{"formula": "amorphous oxide with a metal composition of In:Ga:Zn = 10:1:1", "case": "Zn atom (bonded to 5 O; 3.64 Å from the defect) at interstitial H (charge +1; as a hydroxyl; nearest metals Zn at 2.2 Å, In at 2.5 Å, In at 2.6 Å, In at 2.7 Å and In at 2.9 Å)", "xc": "LAK on r2SCAN geometries", "remark": "such values missed their lab check; a learned potential made the glass", "⁶⁷Zn quadrupole coupling C_Q (eQV_zz/h) [MHz]": 20.2}
{"formula": "amorphous oxide with a metal composition of In:Ga:Zn = 1:3:6", "case": "Zn atom (bonded to 4 O; 3.81 Å from the defect) at an O vacancy (charge 0; the missing O was bonded to 1 Ga and 2 Zn; nearest metals Ga at 1.5 Å, Zn at 1.6 Å, Zn at 2.6 Å, Ga at 2.9 Å and Zn at 3.7 Å)", "xc": "LAK on r2SCAN geometries", "remark": "such values missed their lab check; a learned potential made the glass; includes a lasting rearrangement of the glass", "⁶⁷Zn quadrupole coupling C_Q (eQV_zz/h) [MHz]": 17.2}
{"formula": "amorphous InGaZnO₄ with a low mass density of 5.24 g cm⁻³", "case": "Zn atom (bonded to 4 O at 1.88 to 2.02 Å), non-defective cell, melt-quench realization 1", "xc": "r2SCAN with semicore states", "remark": "such values missed their lab check; a learned potential made the glass", "⁶⁷Zn quadrupole coupling C_Q (eQV_zz/h) [MHz]": -19.6}
{"formula": "indium zinc oxide (amorphous, 1 In per 5 Zn)", "case": "Zn atom (bonded to 4 O; 3.66 Å from the defect) at an O vacancy (charge 0; the missing O was bonded to 1 In and 4 Zn; nearest metals Zn at 1.7 Å, Zn at 1.7 Å, In at 2.3 Å, Zn at 2.3 Å and Zn at 2.4 Å)", "xc": "r2SCAN meta-GGA", "remark": "such values missed their lab check; a learned potential made the glass; it may ionize in a larger cell", "⁶⁷Zn quadrupole coupling C_Q (eQV_zz/h) [MHz]": -17.4, "EFG asymmetry parameter η": 0.78}
{"formula": "amorphous oxide with a metal composition of In:Ga:Zn = 1:1:2", "case": "Zn atom (bonded to 4 O; 3.67 Å from the defect) at an O vacancy (charge +2; the missing O was bonded to 1 In and 3 Zn; nearest metals In at 2.1 Å, Zn at 2.3 Å, Zn at 2.5 Å, Zn at 2.8 Å and Ga at 3.4 Å)", "xc": "HSE06 on r2SCAN geometries", "remark": "such values missed their lab check; a learned potential made the glass", "⁶⁷Zn quadrupole coupling C_Q (eQV_zz/h) [MHz]": -28.2}
{"formula": "amorphous oxide with a metal composition of In:Ga:Zn = 3:1:2", "case": "Zn atom (bonded to 4 O at 1.93 to 2.02 Å), non-defective cell, melt-quench realization 4", "xc": "LAK on r2SCAN geometries", "remark": "such values missed their lab check; a learned potential made the glass", "⁶⁷Zn quadrupole coupling C_Q (eQV_zz/h) [MHz]": 17.1}
{"formula": "amorphous In-Ga-Zn oxide (In:Ga:Zn = 3:1:1)", "case": "Zn atom (neighbours O at 1.88, 1.93 and 2.00 Å; nearest metal In at 3.00 Å; 2.36 Å from the defect) at an O vacancy (charge +2; the missing O was bonded to 2 In and 2 Zn; nearest metals In at 2.2 Å, In at 2.3 Å, Zn at 2.4 Å, Zn at 2.8 Å and Zn at 3.0 Å)", "xc": "HSE06 on r2SCAN geometries", "remark": "such values missed their lab check; a learned potential made the glass", "⁶⁷Zn quadrupole coupling C_Q (eQV_zz/h) [MHz]": 47.8, "EFG asymmetry parameter η": 0.71}
{"formula": "amorphous oxide with a metal composition of In:Ga:Zn = 2:1:2", "case": "Zn atom (bonded to 4 O; 3.57 Å from the defect) at an O vacancy (charge +2; the missing O was bonded to 1 In and 2 Ga; nearest metals Ga at 2.6 Å, In at 2.7 Å, Ga at 2.8 Å, Zn at 3.3 Å and Ga at 3.3 Å)", "xc": "LAK on r2SCAN geometries", "remark": "such values missed their lab check; a learned potential made the glass", "⁶⁷Zn quadrupole coupling C_Q (eQV_zz/h) [MHz]": -11.0}
{"formula": "amorphous oxide with a metal composition of In:Ga:Zn = 5:1:3", "case": "Zn atom (bonded to 4 O; 3.03 Å from the defect) at interstitial H (charge +1; as a hydroxyl; nearest metals Zn at 2.6 Å, In at 2.8 Å, Zn at 2.8 Å, In at 2.9 Å and Ga at 3.0 Å)", "xc": "HSE06 on r2SCAN geometries", "remark": "such values missed their lab check; a learned potential made the glass; includes a lasting rearrangement of the glass", "⁶⁷Zn quadrupole coupling C_Q (eQV_zz/h) [MHz]": 23.9}
{"formula": "gallium zinc oxide (amorphous, 1 Ga per 1 Zn)", "case": "Zn atom (bonded to 4 O; 3.82 Å from the defect) at interstitial H (charge +1; as a hydroxyl; nearest metals Ga at 2.4 Å, Ga at 2.4 Å, Ga at 2.9 Å, Ga at 3.1 Å and Ga at 3.7 Å)", "xc": "HSE06 on r2SCAN geometries", "remark": "such values missed their lab check; a learned potential made the glass", "⁶⁷Zn quadrupole coupling C_Q (eQV_zz/h) [MHz]": -13.9}
{"formula": "gallium zinc oxide (amorphous, 1 Ga per 5 Zn)", "case": "Zn atom (neighbours O at 1.91, 1.91 and 1.95 Å; nearest metal Zn at 2.82 Å; 2.28 Å from the defect) at an O vacancy (charge +2; the missing O was bonded to 1 Ga and 2 Zn; nearest metals Zn at 2.3 Å, Zn at 2.6 Å, Zn at 2.7 Å, Zn at 2.7 Å and Ga at 3.1 Å)", "xc": "r2SCAN meta-GGA", "remark": "such values missed their lab check; a learned potential made the glass; includes a lasting rearrangement of the glass", "⁶⁷Zn quadrupole coupling C_Q (eQV_zz/h) [MHz]": 49.9, "EFG asymmetry parameter η": 0.14}
{"formula": "amorphous oxide with a metal composition of In:Ga:Zn = 4:2:3", "case": "Zn atom (bonded to 3 O; to 4 O without the defect; 3.98 Å from the defect) at interstitial H (charge -1; as H on metal; nearest metals Ga at 1.8 Å, In at 1.8 Å, Zn at 2.5 Å, In at 2.8 Å and Ga at 2.8 Å)", "xc": "LAK on r2SCAN geometries", "remark": "such values missed their lab check; a learned potential made the glass; usually not the lowest form at this charge", "⁶⁷Zn quadrupole coupling C_Q (eQV_zz/h) [MHz]": 46.8}
{"formula": "indium zinc oxide (amorphous, 1 In per 3 Zn)", "case": "Zn atom (bonded to 4 O at 1.94 to 2.04 Å), non-defective cell, melt-quench realization 2", "xc": "LAK on r2SCAN geometries", "remark": "such values missed their lab check; a learned potential made the glass", "⁶⁷Zn quadrupole coupling C_Q (eQV_zz/h) [MHz]": 15.2}
{"formula": "amorphous oxide with a metal composition of In:Ga:Zn = 2:2:1", "case": "Zn atom (bonded to 4 O at 1.88 to 2.06 Å), non-defective cell, melt-quench realization 7", "xc": "r2SCAN with semicore states", "remark": "such values missed their lab check; a learned potential made the glass", "⁶⁷Zn quadrupole coupling C_Q (eQV_zz/h) [MHz]": 23.8}
{"formula": "amorphous In-Ga-Zn oxide (In:Ga:Zn = 5:1:6)", "case": "Zn atom (bonded to 4 O at 1.88 to 2.04 Å), defect-free, quenched sample 1", "xc": "HSE06 on r2SCAN geometries", "remark": "such values missed their lab check; a learned potential made the glass; the sign means little, as η is near 1", "⁶⁷Zn quadrupole coupling C_Q (eQV_zz/h) [MHz]": -20.6}
{"formula": "gallium zinc oxide (amorphous, 5 Ga per 1 Zn)", "case": "Zn atom (bonded to 4 O; to 5 O without the defect; 2.31 Å from the defect) at an O vacancy holding one H (charge +1; as H on metal; the missing O was bonded to 2 Ga and 2 Zn; nearest metals Ga at 1.9 Å, Zn at 2.0 Å, Zn at 2.3 Å, Ga at 2.4 Å and Ga at 3.2 Å)", "xc": "LAK on r2SCAN geometries", "remark": "such values missed their lab check; a learned potential made the glass", "⁶⁷Zn quadrupole coupling C_Q (eQV_zz/h) [MHz]": 14.0}